Calculated properties

Calculations on the (100) surface of RbK2OsO4 [I-4m2] (6.3 Å film) with r²SCAN yield a mean distance to the closest neighbouring atom of 2.142 Å, a film thickness measured between the outermost atomic centers of 4.913 Å and a shortest interatomic contact of 1.789 Å.
Calculations on a (100)-oriented surface of ReCs₃O₄ [I4̄2m] (6.7 Å thick layer) with r²SCAN yield a mean distance to the closest neighbouring atom of 2.227 Å, a film thickness measured between the outermost atomic centers of 5.059 Å and a shortest interatomic contact of 1.800 Å.
Calculations on a (001)-cut slab of Ag₃Au₄La₂ (about 7 Å thick, orientation given in the ordered crystal's axes, with zinc in place of the outermost gold) with GGA-PBEsol yield a mean distance to the closest neighbouring atom of 2.820 Å, a z_max − z_min of the atomic positions of 4.472 Å and a distance from a substituted site to the nearest host atom in the film of 2.727 Å.
Calculations on a (001)-cut slab of InAuLa (about 12 Å thick, orientation given in the ordered crystal's axes, with strontium in place of the outermost lanthanum) with GGA-PBEsol yield a mean distance to the closest neighbouring atom of 2.904 Å, a z_max − z_min of the atomic positions of 11.44 Å and a distance from a substituted site to the nearest host atom in the film of 3.180 Å.